Computed values

[r²SCAN] Ag8Ga2Al3 [C2/m]: unscreened free-electron (Drude) plasma energy = 4.75 eV, smallest eigenvalue of the unscreened plasma frequency tensor = 4.46 eV, lowest plasmon energy ħω_pl = 10.68 eV, −Re(ε)/Im(ε) at a wavelength of 633 nm = 0.40, solar energy absorption of an opaque layer = 31 %, light transmittance τv of a 10 nm layer = 18 %
[r²SCAN] Ga5Cu7Zr [No. 44]: unscreened free-electron (Drude) plasma energy = 4.75 eV, smallest eigenvalue of the unscreened plasma frequency tensor = 4.36 eV, lowest plasmon energy ħω_pl = 14.84 eV, −Re(ε)/Im(ε) at a wavelength of 633 nm = 0.23, solar energy absorption of an opaque layer = 36 %, light transmittance τv of a 10 nm layer = 24 %
[r2SCAN+rVV10] La2CaTe3 [No. 71]: unscreened free-electron (Drude) plasma energy = 3.81 eV, smallest eigenvalue of the unscreened plasma frequency tensor = 2.97 eV, lowest plasmon energy ħω_pl = 10.10 eV, solar energy absorption of an opaque layer = 62 %, light transmittance τv of a 10 nm layer = 78 %, width of the energy range where the principal components of Re ε differ in sign = 0.00 eV
[r²SCAN] GaCuPd3 [No. 63]: unscreened free-electron (Drude) plasma energy = 5.55 eV, smallest eigenvalue of the unscreened plasma frequency tensor = 5.16 eV, −Re(ε)/Im(ε) at a wavelength of 633 nm = 0.50, solar energy absorption of an opaque layer = 34 %, light transmittance τv of a 10 nm layer = 31 %, width of the energy range where the principal components of Re ε differ in sign = 0.00 eV
[r²SCAN] ZnCuRhHf [No. 119]: unscreened free-electron (Drude) plasma energy = 2.51 eV, smallest eigenvalue of the unscreened plasma frequency tensor = 1.45 eV, lowest plasmon energy ħω_pl = 14.21 eV, solar energy absorption of an opaque layer = 45 %, light transmittance τv of a 10 nm layer = 22 %, width of the energy range where the principal components of Re ε differ in sign = 0.00 eV
[r²SCAN] PtNiVTa [No. 47]: unscreened free-electron (Drude) plasma energy = 5.63 eV, smallest eigenvalue of the unscreened plasma frequency tensor = 5.55 eV, lowest plasmon energy ħω_pl = 15.22 eV, −Re(ε)/Im(ε) at a wavelength of 633 nm = 0.29, solar energy absorption of an opaque layer = 36 %, light transmittance τv of a 10 nm layer = 19 %
[r²SCAN] NiCa2P2 [No. 12]: unscreened free-electron (Drude) plasma energy = 2.63 eV, smallest eigenvalue of the unscreened plasma frequency tensor = 0.95 eV, lowest plasmon energy ħω_pl = 15.51 eV, solar energy absorption of an opaque layer = 60 %, light transmittance τv of a 10 nm layer = 42 %, width of the energy range where the principal components of Re ε differ in sign = 0.30 eV
[r²SCAN] CuRhYSi2 [No. 119]: unscreened free-electron (Drude) plasma energy = 4.97 eV, smallest eigenvalue of the unscreened plasma frequency tensor = 4.31 eV, lowest plasmon energy ħω_pl = 16.41 eV, −Re(ε)/Im(ε) at a wavelength of 633 nm = 0.43, solar energy absorption of an opaque layer = 41 %, light transmittance τv of a 10 nm layer = 41 %
[r²SCAN] Ca2Y3Pt2 [C2/m]: unscreened free-electron (Drude) plasma energy = 2.17 eV, smallest eigenvalue of the unscreened plasma frequency tensor = 1.64 eV, lowest plasmon energy ħω_pl = 11.46 eV, −Re(ε)/Im(ε) at a wavelength of 633 nm = 0.39, solar energy absorption of an opaque layer = 42 %, light transmittance τv of a 10 nm layer = 35 %
[r²SCAN] Pd2Mg4Y [No. 136]: unscreened free-electron (Drude) plasma energy = 4.69 eV, smallest eigenvalue of the unscreened plasma frequency tensor = 4.23 eV, lowest plasmon energy ħω_pl = 11.09 eV, −Re(ε)/Im(ε) at a wavelength of 633 nm = 0.87, solar energy absorption of an opaque layer = 29 %, light transmittance τv of a 10 nm layer = 32 %
[r²SCAN] CuRhTa [No. 44]: unscreened free-electron (Drude) plasma energy = 4.86 eV, smallest eigenvalue of the unscreened plasma frequency tensor = 3.38 eV, lowest plasmon energy ħω_pl = 12.60 eV, solar energy absorption of an opaque layer = 46 %, light transmittance τv of a 10 nm layer = 21 %, width of the energy range where the principal components of Re ε differ in sign = 0.00 eV
[r²SCAN] Ba2Zn3SnGe4 [P-4m2]: unscreened free-electron (Drude) plasma energy = 4.96 eV, smallest eigenvalue of the unscreened plasma frequency tensor = 0.74 eV, lowest plasmon energy ħω_pl = 12.10 eV, solar energy absorption of an opaque layer = 41 %, light transmittance τv of a 10 nm layer = 19 %, width of the energy range where the principal components of Re ε differ in sign = 0.63 eV